Calculated properties

| Compound | System | Method | Remark | Result |
|---|---|---|---|---|
| OH-terminated amorphous SiO2 (4.1 OH nm⁻²) | reaction Ru(tmm)(CO)3 → Ru(tmm)(CO)2* + CO (Ru(tmm)(CO)3 = tricarbonyl(trimethylenemethane)ruthenium) at a full inhibitor layer of trimethoxy(propyl)silane (bound by Si(nPr)(OMe)3 + H* → SiC5H13O2* + CH4O; 2.8 per nm²), less one molecule per cell,, simulation cell cross-section 1.45 nm² | rev-vdW-DF2//r²SCAN+rVV10 | not checked against measurements; an unconfirmed saddle; one patch of a glass that a learned potential made; the slab has a lower form | transition-state energy (relative to the separated reactants) 1.22 eV; activation barrier (from the adsorbed state) 1.99 eV; shift of the transition-state energy by the inhibitor (inhibited less uninhibited surface, each at its best site) 0.13 eV |
| clean Ru(0001) surface | reaction [C4H9S]* + HfCp2Cl2 → Cl* + [C4H9S]Hf(C5H5)2Cl (HfCp2Cl2 = dichlorobis(cyclopentadienyl)hafnium) at a full inhibitor layer of butanethiol (bound by BuSH → C4H9S* + ½ H2; 5.7 per nm²), simulation cell cross-section 1.57 nm² | optB88-vdW//r²SCAN+rVV10 | not checked against measurements; from a constrained structure, not a true saddle | transition-state energy (relative to the separated reactants) 7.06 eV; activation barrier (from the adsorbed state) 7.77 eV |
| clean W(110) surface | reaction AlMe2(OiPr) → AlC4H10O* + CH3* (AlMe2(OiPr) = isopropoxodimethylaluminium) at a full inhibitor layer of (dimethylamino)trimethylsilane (bound by SiMe3(NMe2) → SiC5H14N* + ½ H2; 2.0 per nm²), simulation cell cross-section 1.48 nm² | rev-vdW-DF2//r²SCAN+rVV10 | not checked against measurements; from a constrained structure, not a true saddle; the top may be a constrained point on the way into the layer | transition-state energy (relative to the separated reactants) 0.57 eV; shift of the transition-state energy by the inhibitor (inhibited less uninhibited surface, each at its best site) 3.12 eV |